DFT results

* amorphous SiO2 with 4.1 OH/nm², inhibitor layer of 1,3-dimethylimidazol-2-ylidene (bound by IMe + H* → C5H9N2*), 1.45 nm² periodic slab model: ωB97M-V//r2SCAN+rVV10 (remark: r2SCAN+rVV10 missed its lab check on layers' densities and losses; one more molecule would fit; one patch of a glass that a learned potential made; the slab has a lower form) reaction energy per added molecule (from 0 to 0.7 per nm²) -2.17 eV, reaction energy per added molecule (from 0.7 to 1.4 per nm²) -1.46 eV
* free-standing (100) slab of polar orthorhombic (Pca21) Hf0.5Zr0.5O2 with 6 cation layers, P ∥ c, alternating Hf/Zr planes, 4 H2O(ads)/26 Å² on each face: LDA on r2SCAN+rVV10 geometries (remark: not checked against measurements; some molecules are loosely bound and turn easily; sensitive to the arrangement of H) vacuum level at the polarization's positive face minus that at its negative face -0.25 eV
* H:Si(110) surface, reaction SnCl2(g) + H* → SnHCl2* (insertion in a surface bond) at a surface Si atom, computational cell spanning 1.25 nm^2: HSE06-D3(BJ)//r2SCAN+rVV10 with a CCSD(T) cluster correction (remark: not checked against measurements) activation barrier (from the adsorbed state) 1.76 eV, transition-state energy (relative to the separated reactants) 1.13 eV, reverse barrier 1.62 eV, overall barrier (largest rise from any state to a later one) 1.76 eV
* the reaction W(CH3C(CH2)(CH3)N)((CH3)3CN)(N(CH3)2)2* → W((CH3)3CN)(N(CH3)2)2* + CH3C(CH2)(CH3)N* on Si-terminated tetragonal WSi2(112): RPBE//rev-vdW-DF2 activation barrier from the adsorbed reactant 1.84 eV
* non-crystalline Si3N4 with 4.3 surface NH2 and 4.3 surface NH per square nanometer, reaction [C2H3O2]* + MoOF4 → F* + [C2H3O2]MoOF3 at a full inhibitor layer of acetic acid (bound by AcOH + NH2* → C2H3O2* + NH3; 4.3 per nm²), less one molecule per cell,, 1.16 nm² periodic slab model: HSE06-D3(BJ)//r2SCAN+rVV10 (remark: not checked against measurements; from a constrained structure, not a true saddle; its edge-sharing tetrahedra may be unusually reactive; one patch of a glass that a learned potential made; the slab has a lower form) transition-state energy (relative to the separated reactants) 0.76 eV, activation barrier (from the adsorbed state) 1.95 eV
* HgCd2 (space group I4/mmm), r2SCAN structure: HSE06 + Boltzmann transport with a constant mean free path (remark: the same calculation in r2SCAN missed its lab check; the mean Hall coefficient's sign depends on the scattering that is assumed) ordinary weak-field Hall coefficient at 295 K (negative if electron-like) (field along a) 0.886 ×10⁻¹⁰ m³/C, ordinary weak-field Hall coefficient at 295 K (negative if electron-like) (field along c) -0.197 ×10⁻¹⁰ m³/C, ordinary weak-field Hall coefficient at 295 K (negative if electron-like) (averaged over directions) 0.525 ×10⁻¹⁰ m³/C
* initially clean Ni(111) after adsorption of 9.6 S atoms per nm², in-plane supercell area: 0.62 nm2: rev-vdW-DF2//r2SCAN+rVV10 (remark: a rebuilt layer, which a real surface needn't reach; its electronic state is in doubt; r2SCAN+rVV10 missed its lab check on level shifts) work function 5.08 eV, change in work function from the unmodified surface -0.27 eV
* (2×2)-O_hcp/Ru(0001) at θ_O = 0.25, Si atom (in HISi; bonded to H and I, and to O and Ru of the surface) of reacted SiH2I2 (split into HISi (on O and Ru), H (on Ru) and I (on Ru)), adsorbate coverage of 0.99 per nm²: r2SCAN on r2SCAN+rVV10 geometries (remark: other products may be lower) Bader charge of Si (ground state) 2.08 e, Bader charge of Si (with the core hole, counting its charge) 1.34 e, adsorbate's gain of Bader electrons with the core hole (which overstates the charge transfer) 1.23
* gas-phase reaction Ru(EtCp)(dmpd) + Si(OH)(NH2)3 → Ru(OSi(NH2)3)(EtCp) + Hdmpd, second reactant: a molecular model of a silanol on nitride; surface modeled: silicon nitride; Hdmpd: 2,4-dimethyl-1,3-pentadiene, dmpd: 2,4-dimethylpentadienyl: ωB97X-D3(BJ) Ru-C distance (reacting bond in the first reactant) 2.13 Å, Ru-C Mayer bond order (reacting bond in the first reactant) 2.96, Hirshfeld charge on the Ru in the first reactant 0.34 e, H-O distance (reacting bond in the second reactant) 0.96 Å, H-O Mayer bond order (reacting bond in the second reactant) 0.94
* non-crystalline In-Ga oxide of metal composition In:Ga = 3:1, In atom (bonded to 5 O and 1 H; to 6 O without the defect; 2.17 Å from the defect) at an O vacancy holding one H (charge +1; as H on metal; the missing O was bonded to 3 In; nearest metals In at 2.0 Å, In at 2.1 Å, In at 2.2 Å, In at 3.7 Å and In at 3.7 Å): HSE06 on r2SCAN geometries (remark: such values missed their lab check, which had only other elements; a learned potential made the glass) quadrupole coupling C_Q of ¹¹⁵In -161 MHz
* the second transition state in the aqueous cleavage of the Si-F bond of SiF3-F by H3PO4, 3 further explicit waters, etchant at 1 mol/L, associative path; at this point: Si-O forms: B3LYP-D4/C-PCM Si-F distance (bond to the leaving group) 1.680 Å, magnitude of the imaginary frequency 72 cm-1, Si-O distance (forming bond) 2.975 Å, angle between the forming bond and the bond to the leaving group 79 degrees
* low-density a-InGaZnO4 model with ρ = 4.75 g·cm⁻³, In atom (bonded to 4 O at 2.06 to 2.12 Å), no defects, quench #8: HSE06 on r2SCAN geometries (remark: such values missed their lab check, which had only other elements; a learned potential made the glass) quadrupole coupling C_Q of ¹¹⁵In -221 MHz
* clean TiN(100) surface, reaction Ru(EtCp)2 → Ru(EtCp)* + EtCp* (Ru(EtCp)2 = bis(ethylcyclopentadienyl)ruthenium), cell footprint 1.16 nm², gas pressure set to 10 Pa: transition-state theory on rev-vdW-DF2//r2SCAN+rVV10 (remark: this method missed its lab check on sticking probabilities; a structure isn't fully relaxed; its electronic state is in doubt; with estimated vibrations) log10 of the net rate per site in s⁻¹, ignoring competing reactions (150 °C) -15.4, log10 of the net rate per site in s⁻¹, ignoring competing reactions (250 °C) -12.7, log10 of the net rate per site in s⁻¹, ignoring competing reactions (350 °C) -10.8, log10 of the net rate per site in s⁻¹, ignoring competing reactions (450 °C) -9.3
* gas-phase EI fragmentation pathway HC3N + e⁻ → [C2H]⁺ + CN + 2e⁻, parent molecule: cyanoacetylene: PBE0-D3(BJ)//ωB97X-D3(BJ) thermochemical threshold energy at 0 K 18.24 eV
* Si0.5Ge0.5(100), with OH on each dimer's Si and H on its Ge, on alternate sides of the row, reaction OH* + aniline → NHPh* + H2O, 1.22 nm² cell: rev-vdW-DF2//r2SCAN+rVV10 (remark: r2SCAN+rVV10 missed its lab check on barriers; one random arrangement of the alloy) activation barrier (from the adsorbed state) 1.44 eV, transition-state energy (relative to the separated reactants) 0.71 eV
* tetragonal barium metatitanate (space group P4mm), Ti-site Mo: HSE (remark: the perfect host is probably unstable at 0 K; less sure for a partly filled d or f shell; the host's gap is unsure) transition level above valence band (+2/+1) 2.38 eV, transition level below conduction band (+2/+1) 0.99 eV, transition level above valence band (+1/-1) 2.67 eV, transition level below conduction band (+1/-1) 0.69 eV, transition level above valence band (-1/-3) 2.96 eV, transition level below conduction band (-1/-3) 0.40 eV
* beta′-AgZn, DFT-r2SCAN optimised crystal structure: LAK ballistic conductance per area (across the (001) plane) 0.908 ×10¹⁵ S/m², ballistic conductance per area (across the (110) plane) 0.891 ×10¹⁵ S/m², ballistic conductance per area (across the (111) plane) 0.945 ×10¹⁵ S/m²
* anatase TiO2 with 1 Mg for Ti and 2 interstitial H in 8 formula units, lowest arrangement found, stress-free, space group P1, the ideal anatase cell's axes a ≤ b: LDA (remark: the same calculation in PBEsol on the r2SCAN+rVV10 structure missed its lab check) optical permittivity along a 6.34, optical permittivity along b 6.33, optical permittivity along c 5.45
* reaction vtms* → Si(CH3)2(CHCH2)* + CH3* on Cu(111), vtms: vinyltrimethylsilane, SiC5H12: optB88-vdW//rev-vdW-DF2 (remark: the same calculation in rev-vdW-DF2 missed its lab check) activation barrier from the adsorbed reactant 1.54 eV, energy of the transition state relative to the gas-phase reactant 0.88 eV
* 2H-MoSe2:Nb (P63/mmc, 12.5% Mo-site substitution, [Nb] = 2.0×10²¹ cm⁻³), non-SOC calculation, bulk layered phase, ordered array of charge-neutral dopants, undoped lattice constants from r2SCAN+rVV10: HSE06 on r2SCAN+rVV10 geometries (remark: this method missed its lab check) optical effective mass (undoped host with as many holes in rigid bands) 0.971 m_e, unscreened plasma energy (undoped host with as many holes in rigid bands) 1.69 eV
* pristine W(110), reaction Mo(cht)(CO)3 → Mo(cht)(CO)3* (between the inhibitors; Mo(cht)(CO)3 = tricarbonyl(cycloheptatriene)molybdenum) at a full inhibitor layer of bis(dimethylamino)dimethylsilane (bound by SiMe2(NMe2)2 → SiC4H12N* + C2H6N*; 1.3 per nm²), 1.48 nm² periodic slab model: r2SCAN+rVV10 (remark: not checked against measurements; the inhibitors move aside, over an unknown barrier; the top may be a constrained point on the way into the layer) transition-state energy (relative to the separated reactants) 0.83 eV, activation barrier (from the adsorbed state) 1.45 eV
* pristine C54 TiSi2(001), Si atom (in C3H9Si; bonded to 3 C, and to Si of the surface) of reacted SiMe3Cl (split into C3H9Si (on Si and Ti) and Cl (on Ti)), adsorbate coverage of 0.64 per nm²: r2SCAN on r2SCAN+rVV10 geometries (remark: the thin slab distorts; the surface is metastable, as it has a lower form; other products may be lower) Bader charge of Si (ground state) 2.05 e, Bader charge of Si (with the core hole, counting its charge) 0.98 e, adsorbate's gain of Bader electrons with the core hole (which overstates the charge transfer) 0.99
* splitting of Si(OH)3–CH3 (a cluster mimicking low-k organosilica) at the Si–C bond by OH⁻ under aqueous conditions, associative attack at 1 molar etchant, with 3 more water molecules included explicitly: DLPNO-CCSD(T)/CBS//B3LYP-D4 plus ωB97M-V/SMD solvation (remark: this method missed its lab check) Gibbs energy barrier at 25 °C (largest rise from the reactants or any minimum reached first) 124.9 kJ/mol, log10 of the Eyring rate per bond in s⁻¹ (25 °C, 1 mol/L of etchant) -9.1
* zinc-blende AlAs (space group F-43m), Cl on As's site, charge +2: r²SCAN distance from Cl to Al (the nearest Al) 2.65 Å, distance from Cl to Al (the 2nd to 3rd nearest Al) 2.73 Å, distance from Cl to Al (the 4th nearest Al) 2.75 Å